Simulation summary

ωB97M-V//ωB97X-D3(BJ) predicts that the gas-phase ion-pair formation e⁻ + AlMe(SMe) → Al(SMe)⁺ + CH3⁻ + e⁻ (remark: not checked against measurements) has a thermochemical onset at 0 K of 9.79 eV.

RPBE on r2SCAN+rVV10 geometries gives one Bi atom on free-standing graphene with a Stone-Wales defect (remark: not checked against measurements) a trans-sheet penetration energy barrier measured from the as-landed position of 8.28 eV.

r2SCAN + T-matrix and Boltzmann transport gives S on O's site in ZnInGaO4 in R3m (ordered model, (1 Ga + 3 Zn)-coordinated O site, neutral, 1e20 defects/cm³) (remark: this method missed its lab check; the real, disordered material conducts heat much less well) a mean inverse phonon lifetime at 0.5 THz from the defect mass difference alone of 0.00031 ns⁻¹, a mean inverse phonon lifetime at 1 THz from the defect mass difference alone of 0.0050 ns⁻¹, a mean inverse phonon lifetime at 1.5 THz from the defect mass difference alone of 0.026 ns⁻¹, a mean inverse phonon lifetime at 2 THz from the defect mass difference alone of 0.095 ns⁻¹, a mean inverse phonon lifetime at 3 THz from the defect mass difference alone of 0.75 ns⁻¹ and a mean inverse phonon lifetime at 4 THz from the defect mass difference alone of 1.3 ns⁻¹.

PBE0-D3(BJ)/SMD//B3LYP-D4 predicts that HF attack on an In(OH)2(H2O)-OIn(OH)2(H2O) cluster representing In2O3 with In–O bond rupture in aqueous medium (extra explicit waters: 3, etchant: 1 M, path: new group binds to the metal first) (remark: this method missed its lab check; the metal has fewer neighbors than in many solids, so may react far more easily than its film; the metal may hold too few waters; ωB97M-V's barriers on metals are below measured ones; forms with a further bridge, which can be much lower, were left out) has an activation free energy at 25 °C (largest rise from the reactants or any earlier minimum) of 46.4 kJ mol⁻¹ and a log10 of the reaction rate per bond in 1/s from the Eyring equation at 25 °C with 1 M etchant of 4.7.

r2SCAN+rVV10 gives the reaction Si-N + HBr → Si-Br + H-N of one molecule with one Si-N bond in hydrogenated amorphous silicon carbonitride (SiCN:H) with 39% H (modelled as Si36N22C28H54) (at one 1.77 Å bond picked for a low transition state, with the attacked Si bonded to 1 H, 1 N and 2 C, and the leaving N to 1 H and 2 Si at angles of 114° and 121° to the bond, at the transition state) (remark: the glass is a bond-switching model; the highest of 2 saddles) a net Bader charge of the silicon atom under attack of 2.81 e, an atoms-in-molecules (AIM) net charge of the leaving nitrogen of -1.88 e, a QTAIM charge of the molecule's Br atom of -0.36 e and a Bader effective charge of the H atom that undergoes transfer of 0.27 e.

r2SCAN+rVV10 predicts that an anatase TiO2 supercell of 8 formula units with 4 Ti replaced by In and 2 O vacancies (lowest-energy configuration in the search, zero-stress geometry, symmetry C2/m) (remark: not checked against measurements; the anatase cell is partly reconstructed) has an average Ti bond length of 1.835 Å, a shortest Ti bond length of 1.794 Å, an effective coordination number of Ti of 4.1, a max. Ti displacement from ideal site of 0.26 Å, an average In bond length of 2.170 Å and a shortest In bond length of 2.110 Å.

PBE0-D3(BJ)//ωB97X-D3(BJ) gives gaseous RhMe(CO)3 (name: tricarbonyl(methyl)rhodium) (remark: not checked against measurements) an IE_v of 8.40 eV, an adiabatic ionization energy of 8.25 eV, a vertical electron affinity of 0.89 eV, an adiabatic electron affinity of 1.10 eV and a VDE (anion) of 1.24 eV.

B2GP-PLYP-D3(BJ)//ωB97X-D3(BJ) predicts that the gas-phase dissociative ionization e⁻ + ZrCl4(py) → ZrCl4⁺ + pyridine + 2 e⁻ (py: pyridine) (remark: not checked against measurements) has a thermochemical onset at 0 K of 12.37 eV.

PW6B95-D3(BJ)//ωB97X-D3(BJ) predicts that the gas-phase reaction SiCl3(CH2CH2CH3) + Si(NH2)(OSiH3)3 → Si(OSiH3)3(NHSiCl2(CH2CH2CH3)) + HCl (second reactant: a molecular model of an amino group on oxide; surface modeled: silicon oxynitride) (remark: not checked against measurements) has an activation enthalpy at 298 K relative to the separated reactants on the singlet surface of 35.6 kJ mol⁻¹.

r2SCAN with HSE06 band edges predicts that the boron interstitial in cubic gallium(III) arsenide (remark: a lower state may be missing; spin-orbit coupling matters here, and is left out; a charge may not be stable) has a (1+/0) charge transition level above the VBM of 0.94 eV, a (1+/0) charge transition level below the CBM of 0.41 eV, a (0/1-) charge transition level above the VBM of 1.00 eV and a (0/1-) charge transition level below the CBM of 0.36 eV.

r2SCAN+rVV10 gives the reaction Si-O + H2O → Si-OH + H-O of one molecule with one Si-O bond in borophosphosilicate glass with a 3:2:14 molar ratio of boron to phosphorus to silicon (model composition Si28B6P4O75) (once the molecule has reacted with one 1.62 Å bond between the attacked Si (bonded to 4 O) and the leaving O (bonded to 2 Si, bond angle 133°), selected for its low transition state) (remark: the glass is a bond-switching model) a net Bader charge of the silicon atom under attack of 3.26 e, an atoms-in-molecules (AIM) net charge of the leaving oxygen of -1.51 e, a QTAIM charge of the molecule's O atom of -1.48 e and a Bader effective charge of the H atom that undergoes transfer of 0.70 e.

r2SCAN+rVV10 predicts that the reaction O-H* + Ti(NMe2)4 → O-Ti(NMe2)3* + HNMe2 (Ti(NMe2)4 = tetrakis(dimethylamido)titanium) at a full inhibitor layer of bis(dimethylamino)dimethylsilane (bound by SiMe2(NMe2)2 + H* → SiC4H12N* + C2H7N; 2.1 per nm²), less one molecule per cell, on a-SiO2 slab with 4.1 surface OH per nm² (A = 1.45 nm² per cell) (remark: one patch of a glass that a learned potential made; the reference layer relaxed to a lower form; the slab has a lower form) has a qB(reacting O, TS) from Bader charge analysis of -1.54 e, a qB(reacting H, TS) from Bader charge analysis of 0.58 e, a qB(reacting Ti, TS) from Bader charge analysis of 2.05 e and a qB(reacting N, TS) from Bader charge analysis of -1.22 e.

PBEsol on HSE06 geometries predicts that the model's 12 Si atoms bonded to three O and one Si in the Si in a stack of SiO2 on Si(001) (model 4) (remark: atoms' shifts narrowly missed their lab check; one small model of the interface; the frozen core made Si's shifts 12% too large in test molecules) has a site-averaged Si 2p XPS binding energy shift from the mean peak position inside the Si (initial-state approximation) of 1.15 eV, a minimum Si 2p binding energy shift without final-state screening, measured from the average line inside the silicon of 0.99 eV and a max initial-state ΔEB(Si 2p) relative to the mean EB inside the Si of 1.30 eV.

transition-state theory on ωB97M-V//PBE0-D3(BJ) gives the gas-phase reaction Ga(acac)3 + HF → GaF(acac)2 + Hacac (acac: acetylacetonato) (remark: not checked against measurements; the barrier from the reactants' complex may be much higher) a log10 of the pseudo-first-order rate constant in s⁻¹ at 100 Pa of co-reactant and 200 °C of -3.9, a log10 of the pseudo-first-order rate constant in s⁻¹ at 100 Pa of co-reactant and 300 °C of -2.8 and a log10 of the pseudo-first-order rate constant in s⁻¹ at 100 Pa of co-reactant and 400 °C of -2.0.

r2SCAN+rVV10//rev-vdW-DF2 predicts that the surface reaction MoO2F2_ads → MoO2F_ads + F_ads on single-crystal Mo(321) (remark: the same calculation in rev-vdW-DF2 missed its lab check; it probably has a faster way to split) has a forward barrier Ea,fwd, referenced to the adsorbed reactant of 0.48 eV and a TS energy vs. gas-phase reactant of -5.39 eV.

r2SCAN (VASP) predicts that Al-site Nb at the (111) ISF in aluminium in Fm-3m has a relaxation volume at a bulk-like site far from the fault plane of 2.1 Å^3.

optB88-vdW//rev-vdW-DF2 predicts that Co(CO) adsorbed on Co/Si-terminated CoSi(100) (remark: the same calculation in rev-vdW-DF2 missed its lab check) has a reaction energy to form it from solid cobalt and gaseous CH4, H2O and H2 of 1.61 eV.

rev-vdW-DF2 gives Al(C2H5)2 adsorbate on Al3Ta(110), Al-terminated a shortest interfacial Al–Ta bond, adsorbate Al to surface Ta of 2.86 Å, a shortest bond between an Al atom of the adsorbate and an Al atom of the surface of 3.02 Å, an intra-adsorbate Al–C bond length of 2.01 Å and a length of the C–C bond in the adsorbed state of 1.54 Å.

r2SCAN ΔSCF on r2SCAN+rVV10 geometries gives an S atom (bonded to H and C, and to Hf of the surface; donating an H bond to O) of intact adsorbed MeSH on monoclinic HfO2(-111) hydroxylated to 2.3 bridged and 2.3 terminal OH groups/nm² (surface coverage 0.76 nm⁻²) (remark: its lab check passed, but had no case like this) a S 2p3/2 BE (vs. E_vac of the adsorbate-free surface, one-point calibration to experiment) of 168.41 eV.

rev-vdW-DF2 predicts that the fragmentation of adsorbed Mo(CO)5 into Mo(CO)4 and CO adspecies on Si-terminated t-MoSi2(112) (remark: this method missed its lab check) has a forward barrier Ea,fwd, referenced to the adsorbed reactant of 0.38 eV.

hybrid DFT (HSE06) gives the aluminum-vacancy pair (Al_Hf–Va_O) in hafnium zirconate in Pc (polar orthorhombic phase, Hf and Zr in alternate (001) planes, charge +2, spin 1/2, on the O site with 2 Hf and 2 Zr at a mean 2.19 Å, about C1 symmetry, nucleus: O with 1 Al at 1.94 Å, 1 Zr at 2.36 Å and 1 Hf at 2.50 Å, with the most spin) a Fermi contact hyperfine coupling a_iso of ¹⁷O of -47.3 MHz, a uniaxial hyperfine constant b of the oxygen-17 nucleus (A∥ = a + 2b) of -116 MHz, a ¹⁷O NQCC of -12.5 MHz, an asymmetry parameter of the electric-field-gradient (EFG) tensor of 0.30, a Voronoi atomic spin population ρ of 0.763 electrons and an atomic s spin population ρs (PAW sphere) of 0.012 electrons.

DD-PBE0 on HSE06 geometries gives a vacant phosphorus site in 3C-gallium(III) phosphide (charge -2, spin 1/2, about C2 symmetry, nucleus: P with 4 Ga at 2.35 to 2.56 Å, 2.56 Å from the atom with the most spin, mean of 2 alike) (remark: this charge is never the stable one; the isotropic part lacks core polarization) a ³¹P Fermi contact hyperfine constant of 240 MHz and a ³¹P anisotropic hyperfine coupling constant b (A∥ = a + 2b) of 11.3 MHz.

transition-state theory on optB88-vdW//r2SCAN+rVV10 predicts that MoCl5 adsorbed on a full inhibitor layer of 1,3-dimethylimidazol-2-ylidene (bound by IMe → C5H7N2* + ½ H2; 3.4 per nm²), less one molecule per cell, on bare TiN(100) (1.78 nm² cell) (remark: not checked against measurements; its electronic state is in doubt; with estimated vibrations) has a kB T² d ln k_des/dT for molecular desorption at 400 °C of 5.24 eV, a 250 °C rate constant for desorption as the intact molecule, as log10(k/s⁻¹) of -31.3, a 400 °C rate constant for desorption as the intact molecule, as log10(k/s⁻¹) of -20.0 and a 550 °C rate constant for desorption as the intact molecule, as log10(k/s⁻¹) of -12.8.

r2SCAN-D4//ωB97X-D3(BJ) predicts that the appearance of H⁺ from gaseous CF3CH2CH3 under electron impact (co-products: CH3CHCF3 + 2 e⁻) (parent molecule: 1,1,1-trifluoropropane) has a thermochemical onset at 0 K of 17.64 eV.

B2GP-PLYP-D3(BJ)//ωB97X-D3(BJ) gives gaseous VI3 (name: vanadium triiodide) (remark: not checked against measurements; an electronic state is unsure) an IE_v of 8.01 eV and an adiabatic electron affinity of 3.34 eV.

hybrid DFT (HSE06) gives B on Al's site in YAl3N4 in Cm (an ordered alloy, on the 2a site with 4 N neighbours at a mean 1.92 Å) (remark: a charge may not be stable; the carriers may be the host's own; the host's gap may be too narrow) a (4+/3+) charge transition level above the VBM of 0.08 eV and a (4+/3+) charge transition level below the CBM of 3.66 eV.

B3LYP-D4/C-PCM with 12 explicit outer waters gives the monocation [MnF2(H2O)4]⁺ in water solution (octahedron, 2S+1 = 5) a d_avg(Mn–F) of 1.815 Å, a mean Mn–O(aqua) distance of 2.120 Å, a count of donated hydrogen bonds to outer-sphere water of 8 and a no. of H-bonds accepted from outer H₂O of 3.

PW6B95-D3(BJ)//ωB97X-D3(BJ) predicts that the gas-phase reaction Hf(CH3)2Cp2 + Si(OH)(CH3)(OSiH3)2 → Hf(OSi(CH3)(OSiH3)2)(CH3)Cp2 + CH4 (second reactant: a molecular model of a silanol beside a methyl; surface modeled: a low-k organosilicate) (remark: not checked against measurements) has a ΔHr(T = 298 K) of -216.2 kJ mol⁻¹.

HSE06 ΔSCF on r2SCAN+rVV10 geometries predicts that an S atom (in SH; bonded to H, and to Zn of the surface; accepting an H bond from O) of reacted H2S (split into SH (on Zn) and H (on O)) on hydroxylated wurtzite ZnO(0001), with 5.6 bridging OH per nm² (coverage 0.92 per nm²) (remark: not checked against measurements; the slab has an unscreened polarization field; other products may be lower) has a ΔEB(S 2p3/2) relative to S bound to 2 H in H2S(g) of -4.90 eV.

ωB97X-D3(BJ) gives gaseous ZrH2Cl (name: chlorodihydridozirconium) (remark: a structure keeps a stray imaginary mode) a center-to-ligand Zr-H separation of 1.869 Å, a Zr–Cl interatomic distance of 2.337 Å, an angle Cl-Zr-H of 120 degrees and a ∠H–Zr–H of 119 degrees.

CCSD(T)//ωB97X-D3(BJ) predicts that ion-pair production in the gas phase (e + P(OH)2 → P(OH)⁺ + OH⁻ + e) (remark: not checked against measurements) has a thermochemical onset at 0 K of 10.69 eV.

HSE06+rVV10 on r2SCAN+rVV10 geometries gives one Mo atom on free-standing monolayer 1H-MoS2 with O substituting both S atoms of one column (remark: not checked against measurements; assumes that the spin changes freely) a trans-sheet penetration energy barrier measured from the deepest adsorption or binding site of 3.49 eV.